Computed values

Within r2SCAN+rVV10 with HSE06 band edges, the Rh<sub>2</sub>P(111)/As<sub>2</sub>Te<sub>3</sub>(100) contact (remark: this method failed a lab check: a barrier's change between two metals on one substrate) is found to have an n-type SBH of 0.325 eV and a p-type SBH of 0.341 eV.
Fm-3m Au(111) on P-3m1 Ba5Ta4O15(0001) was studied in r2SCAN+rVV10 with HSE06 band edges (remark: this method failed a lab check: a barrier's change between two metals on one substrate), where its n-type SBH equals 2.25 eV and its p-type SBH equals 2.10 eV.
Within r2SCAN+rVV10 with HSE06 band edges, the PdGe(101)/SrCuAs(11-20) contact (remark: this method failed a lab check: a barrier's change between two metals on one substrate) is found to have an n-type SBH of 0.584 eV and a p-type SBH of -0.0597 eV.
Within r2SCAN+rVV10 with HSE06 band edges, P63/mmc Hf(10-10) on 6H SiC(10-10) (remark: this method failed a lab check: a barrier's change between two metals on one substrate) is found to have an n-type SBH of 1.07 eV and a p-type SBH of 1.84 eV.
Within r2SCAN+rVV10 with HSE06 band edges, Cmcm ZrSi2(010) on C2/m Al2O3(100) (remark: this method failed a lab check: a barrier's change between two metals on one substrate) is found to have an n-type SBH of 1.65 eV and a p-type SBH of 4.99 eV.
Within r2SCAN+rVV10 with HSE06 band edges, the MgO(001) (rock salt type)–Pd(001) interface is found to have an n-type SBH of 3.96 eV.
a NiSi<sub>2</sub>(111) contact to GeS monolayer was studied in r2SCAN+rVV10 with HSE06 band edges (remark: the sheet didn't stay whole; this method failed a lab check: a barrier's change between two contacts, against spectra), where its n-type SBH equals 1.28 eV and its p-type SBH equals 1.12 eV.
Within r2SCAN+rVV10 with HSE06 band edges, the Ca(100)/Ca<sub>3</sub>Ti<sub>2</sub>O<sub>7</sub>(100) contact (remark: this method failed a lab check: a barrier's change between two metals on one substrate) is found to have an n-type SBH of 0.240 eV and a p-type SBH of 3.79 eV.
the Fe(100)/CdTe(100) contact was studied in r2SCAN+rVV10 with HSE06 band edges (remark: this method failed a lab check: a barrier's change between two metals on one substrate), where its n-type SBH equals 0.624 eV and its p-type SBH equals 0.668 eV. Measurements on Fe on CdTe find a Schottky barrier for electrons of 0.78 eV (300 K, n-type, highest reported value).
Cmmm BiTi8O7(010) on P63/m Si3N4(10-10) was studied in r2SCAN+rVV10 with HSE06 band edges (remark: this method failed a lab check: a barrier's change between two metals on one substrate), where its n-type SBH equals 3.26 eV and its p-type SBH equals 2.53 eV.
Within r2SCAN+rVV10 with HSE06 band edges, the hexagonal La(0001)/LaSeF(0001) contact (remark: this method failed a lab check: a barrier's change between two metals on one substrate) is found to have an n-type SBH of -0.139 eV and a p-type SBH of 2.59 eV.
Within r2SCAN+rVV10 with HSE06 band edges, Fm-3m CoSi2(110) on Pnma NdGaO3(100) (remark: this method failed a lab check: a barrier's change between two metals on one substrate; 4f levels left out) is found to have an n-type SBH of 2.61 eV and a p-type SBH of 3.06 eV.
Si(111) with a LaGe overlayer was studied in r2SCAN with HSE06 band edges, where its n-type SBH equals 0.245 eV and its p-type SBH equals 0.874 eV.
Pmmn RuB2(001) on Fm-3m ZrO2(111), fit 2 was studied in r2SCAN+rVV10 with HSE06 band edges (remark: this method failed a lab check: a barrier's change between two metals on one substrate), where its n-type SBH equals 1.33 eV and its p-type SBH equals 3.67 eV.
Within r2SCAN+rVV10 with HSE06 band edges, the hexagonal Co(0001)/t-ZrO<sub>2</sub>(101) contact (remark: this method failed a lab check: a barrier's change between two metals on one substrate) is found to have an n-type SBH of 2.06 eV and a p-type SBH of 3.63 eV.
Within r2SCAN+rVV10 with HSE06 band edges, the SmRh(110)/Te<sub>2</sub>O<sub>5</sub>(001) contact (remark: this method failed a lab check: a barrier's change between two metals on one substrate; 4f levels left out) is found to have an n-type SBH of 1.04 eV and a p-type SBH of 2.29 eV.
Im-3m W(110) on Pna21 MgGeN2(010) was studied in r2SCAN+rVV10 with HSE06 band edges (remark: this method failed a lab check: a barrier's change between two metals on one substrate), where its n-type SBH equals 1.38 eV and its p-type SBH equals 2.78 eV.
Within r2SCAN+rVV10 with HSE06 band edges, the Cu(110)/AgAlTe<sub>2</sub>(110) contact (remark: this method failed a lab check: a barrier's change between two metals on one substrate) is found to have an n-type SBH of 0.942 eV and a p-type SBH of 1.02 eV.
Within r2SCAN+rVV10 with HSE06 band edges, the LiGa(110)/Na<sub>2</sub>Te(111) contact, lattice match 2 (remark: this method failed a lab check: a barrier's change between two metals on one substrate) is found to have an n-type SBH of 1.02 eV and a p-type SBH of 1.70 eV.
the TiAl<sub>3</sub>(112)/ZnSiN<sub>2</sub>(010) contact was studied in r2SCAN+rVV10 with HSE06 band edges (remark: this method failed a lab check: a barrier's change between two metals on one substrate), where its n-type SBH equals 1.94 eV and its p-type SBH equals 2.94 eV.
the Pb(110)/CoO(100) contact was studied in r2SCAN+rVV10 with HSE06 band edges (remark: this method failed a lab check: a barrier's change between two metals on one substrate), where its n-type SBH equals 2.04 eV and its p-type SBH equals 1.57 eV.
Within r2SCAN+rVV10 with HSE06 band edges, a Td-MoTe<sub>2</sub> contact to WSSe monolayer (S side down) (remark: this method failed a lab check: a barrier's change between two contacts, against spectra) is found to have an n-type SBH of 0.717 eV and a p-type SBH of 1.21 eV.
an a-Al<sub>0.6</sub>Zr<sub>0.4</sub>O<sub>1.7</sub>/GaN gate stack was studied in r2SCAN with hybrid band edges (remark: a learned potential made the glass; this method failed a lab check: barrier for electrons), where its conduction band discontinuity (barrier for electrons) equals 2.25 eV.
the Cu<sub>2</sub>SnTe<sub>3</sub>(010)/GaAs(100) contact was studied in r2SCAN+rVV10 with HSE06 band edges (remark: this method failed a lab check: a barrier's change between two metals on one substrate), where its n-type SBH equals 0.732 eV and its p-type SBH equals 0.574 eV.